Computed values

With LAK on r²SCAN geometries, we obtain for bulk GaAs (F-43m) in which 1.56% of the gallium sites are occupied by beryllium (impurity density 3.4×10²⁰ cm⁻³) (periodic array of neutral dopants, at the undoped r2SCAN lattice, no spin-orbit coupling) (remark: not checked against measurements) a position of the L conduction-band minimum relative to E_c before doping of 0.271 eV and a Δ(E_L − E_c) of the L conduction valley on doping of -0.007 eV.
With TASK on r²SCAN geometries, we obtain for bulk GaAs (F-43m) in which 1.56% of the gallium sites are occupied by silicon (impurity density 3.4×10²⁰ cm⁻³) (periodic array of neutral dopants, at the undoped r2SCAN lattice, no spin-orbit coupling) (remark: not checked against measurements) a position of the L conduction-band minimum relative to E_c before doping of 0.338 eV and a Δ(E_L − E_c) of the L conduction valley on doping of -0.003 eV.
Calculations on bulk SiGe (F-43m) in which 1.56% of the germanium sites are occupied by gallium (impurity density 3.7×10²⁰ cm⁻³) (ordered alloy, periodic array of neutral dopants, at the undoped r2SCAN lattice, no spin-orbit coupling) with LAK on r²SCAN geometries (remark: not checked against measurements) yield a position of the L conduction-band minimum relative to E_c before doping of 0.451 eV and a Δ(E_L − E_c) of the L conduction valley on doping of -0.002 eV.
With HSE06 on r²SCAN geometries, we obtain for SiGe (F-43m) with Sn on 3.7% of the Si sites (8.7×10²⁰ cm⁻³) (ordered alloy, periodic array of neutral dopants, at the undoped r2SCAN lattice, no spin-orbit coupling) (remark: not checked against measurements) a position of the L conduction-band minimum relative to E_c before doping of 0.430 eV and a Δ(E_L − E_c) of the L conduction valley on doping of 0.014 eV.
Calculations on bulk GaAs (F-43m) in which 3.7% of the arsenic sites are occupied by carbon (impurity density 8.1×10²⁰ cm⁻³) (periodic array of neutral dopants, at the undoped r2SCAN lattice, no spin-orbit coupling) with r2SCAN meta-GGA (remark: not checked against measurements) yield a position of the L conduction-band minimum relative to E_c before doping of 0.410 eV and a Δ(E_L − E_c) of the L conduction valley on doping of 0.171 eV.
With HSE06 on r²SCAN geometries, we obtain for Bi-substituted GaAs (F-43m, As-site dopant fraction 6.25%, dopant concentration 1.4×10²¹ cm⁻³) (periodic array of neutral dopants, at the undoped r2SCAN lattice, no spin-orbit coupling) (remark: not checked against measurements) a position of the L conduction-band minimum relative to E_c before doping of 0.414 eV and a Δ(E_L − E_c) of the L conduction valley on doping of -0.019 eV.
Calculations on SiGe (F-43m) with Al on 0.926% of the Si sites (2.2×10²⁰ cm⁻³) (ordered alloy, periodic array of neutral dopants, at the undoped r2SCAN lattice, no spin-orbit coupling) with TASK on r²SCAN geometries (remark: not checked against measurements) yield a position of the L conduction-band minimum relative to E_c before doping of 0.541 eV and a Δ(E_L − E_c) of the L conduction valley on doping of 0.004 eV.
Calculations on bulk SiGe (F-43m) in which 3.7% of the silicon sites are occupied by carbon (impurity density 8.7×10²⁰ cm⁻³) (ordered alloy, periodic array of neutral dopants, at the undoped r2SCAN lattice, no spin-orbit coupling) with TASK on r²SCAN geometries (remark: not checked against measurements) yield a position of the L conduction-band minimum relative to E_c before doping of 0.541 eV.
With TASK on r²SCAN geometries, we obtain for bulk SiGe (F-43m) in which 3.7% of the germanium sites are occupied by bismuth (impurity density 8.7×10²⁰ cm⁻³) (ordered alloy, periodic array of neutral dopants, at the undoped r2SCAN lattice, no spin-orbit coupling) (remark: not checked against measurements) a position of the L conduction-band minimum relative to E_c before doping of 0.541 eV and a Δ(E_L − E_c) of the L conduction valley on doping of 0.034 eV.
Calculations on bulk SiGe (F-43m) in which 3.7% of the germanium sites are occupied by carbon (impurity density 8.7×10²⁰ cm⁻³) (ordered alloy, periodic array of neutral dopants, at the undoped r2SCAN lattice, no spin-orbit coupling) with r2SCAN meta-GGA (remark: not checked against measurements) yield a position of the L conduction-band minimum relative to E_c before doping of 0.421 eV.
With r2SCAN meta-GGA, we obtain for SiGe (F-43m) with In on 3.7% of the Ge sites (8.7×10²⁰ cm⁻³) (ordered alloy, periodic array of neutral dopants, at the undoped r2SCAN lattice, no spin-orbit coupling) (remark: not checked against measurements) a position of the L conduction-band minimum relative to E_c before doping of 0.421 eV and a Δ(E_L − E_c) of the L conduction valley on doping of 0.003 eV.
With LAK on r²SCAN geometries, we obtain for bulk GaAs (F-43m) in which 3.7% of the arsenic sites are occupied by germanium (impurity density 8.1×10²⁰ cm⁻³) (periodic array of neutral dopants, at the undoped r2SCAN lattice, no spin-orbit coupling) (remark: not checked against measurements) a position of the L conduction-band minimum relative to E_c before doping of 0.272 eV and a Δ(E_L − E_c) of the L conduction valley on doping of -0.007 eV.
With HSE06 on r²SCAN geometries, we obtain for SiGe (F-43m) with Tl on 6.25% of the Si sites (1.5×10²¹ cm⁻³) (ordered alloy, periodic array of neutral dopants, at the undoped r2SCAN lattice, no spin-orbit coupling) (remark: not checked against measurements) a position of the L conduction-band minimum relative to E_c before doping of 0.426 eV and a Δ(E_L − E_c) of the L conduction valley on doping of 0.033 eV.
With TASK on r²SCAN geometries, we obtain for bulk GaAs (F-43m) in which 3.12% of the arsenic sites are occupied by selenium (impurity density 6.9×10²⁰ cm⁻³) (periodic array of neutral dopants, at the undoped r2SCAN lattice, no spin-orbit coupling) (remark: not checked against measurements) a position of the L conduction-band minimum relative to E_c before doping of 0.337 eV and a Δ(E_L − E_c) of the L conduction valley on doping of 0.050 eV.
Calculations on SiGe (F-43m) with Ga on 3.12% of the Ge sites (7.3×10²⁰ cm⁻³) (ordered alloy, periodic array of neutral dopants, at the undoped r2SCAN lattice, no spin-orbit coupling) with LAK on r²SCAN geometries (remark: not checked against measurements) yield a position of the L conduction-band minimum relative to E_c before doping of 0.451 eV and a Δ(E_L − E_c) of the L conduction valley on doping of 0.012 eV.
Calculations on SiGe (F-43m) with Pb on 3.12% of the Si sites (7.3×10²⁰ cm⁻³) (ordered alloy, periodic array of neutral dopants, at the undoped r2SCAN lattice, no spin-orbit coupling) with HSE06 on r²SCAN geometries (remark: not checked against measurements) yield a position of the L conduction-band minimum relative to E_c before doping of 0.427 eV and a Δ(E_L − E_c) of the L conduction valley on doping of 0.007 eV.
Calculations on bulk SiGe (F-43m) in which 3.12% of the germanium sites are occupied by bismuth (impurity density 7.3×10²⁰ cm⁻³) (ordered alloy, periodic array of neutral dopants, at the undoped r2SCAN lattice, no spin-orbit coupling) with LAK on r²SCAN geometries (remark: not checked against measurements) yield a position of the L conduction-band minimum relative to E_c before doping of 0.451 eV and a Δ(E_L − E_c) of the L conduction valley on doping of 0.040 eV.
Calculations on bulk GaAs (F-43m) in which 3.12% of the gallium sites are occupied by zinc (impurity density 6.9×10²⁰ cm⁻³) (periodic array of neutral dopants, at the undoped r2SCAN lattice, no spin-orbit coupling) with TASK on r²SCAN geometries (remark: not checked against measurements) yield a position of the L conduction-band minimum relative to E_c before doping of 0.337 eV and a Δ(E_L − E_c) of the L conduction valley on doping of 0.004 eV.
Calculations on bulk SiGe (F-43m) in which 3.12% of the silicon sites are occupied by boron (impurity density 7.3×10²⁰ cm⁻³) (ordered alloy, periodic array of neutral dopants, at the undoped r2SCAN lattice, no spin-orbit coupling) with r2SCAN meta-GGA (remark: not checked against measurements) yield a position of the L conduction-band minimum relative to E_c before doping of 0.421 eV and a Δ(E_L − E_c) of the L conduction valley on doping of -0.027 eV.
Calculations on GaAs (F-43m) with Cd on 3.7% of the Ga sites (8.1×10²⁰ cm⁻³) (periodic array of neutral dopants, at the undoped r2SCAN lattice, no spin-orbit coupling) with LAK on r²SCAN geometries (remark: not checked against measurements) yield a position of the L conduction-band minimum relative to E_c before doping of 0.272 eV and a Δ(E_L − E_c) of the L conduction valley on doping of 0.022 eV.
Calculations on bulk GaAs (F-43m) in which 3.12% of the gallium sites are occupied by magnesium (impurity density 6.9×10²⁰ cm⁻³) (periodic array of neutral dopants, at the undoped r2SCAN lattice, no spin-orbit coupling) with HSE06 on r²SCAN geometries (remark: not checked against measurements) yield a position of the L conduction-band minimum relative to E_c before doping of 0.411 eV and a Δ(E_L − E_c) of the L conduction valley on doping of 0.004 eV.
Calculations on bulk SiGe (F-43m) in which 3.7% of the germanium sites are occupied by antimony (impurity density 8.7×10²⁰ cm⁻³) (ordered alloy, periodic array of neutral dopants, at the undoped r2SCAN lattice, no spin-orbit coupling) with LAK on r²SCAN geometries (remark: not checked against measurements) yield a position of the L conduction-band minimum relative to E_c before doping of 0.451 eV and a Δ(E_L − E_c) of the L conduction valley on doping of 0.012 eV.
Calculations on bulk GaAs (F-43m) in which 1.56% of the arsenic sites are occupied by selenium (impurity density 3.4×10²⁰ cm⁻³) (periodic array of neutral dopants, at the undoped r2SCAN lattice, no spin-orbit coupling) with TASK on r²SCAN geometries (remark: not checked against measurements) yield a position of the L conduction-band minimum relative to E_c before doping of 0.338 eV and a Δ(E_L − E_c) of the L conduction valley on doping of 0.026 eV.
With r2SCAN meta-GGA, we obtain for bulk SiGe (F-43m) in which 1.56% of the silicon sites are occupied by phosphorus (impurity density 3.7×10²⁰ cm⁻³) (ordered alloy, periodic array of neutral dopants, at the undoped r2SCAN lattice, no spin-orbit coupling) (remark: not checked against measurements) a position of the L conduction-band minimum relative to E_c before doping of 0.421 eV and a Δ(E_L − E_c) of the L conduction valley on doping of -0.039 eV.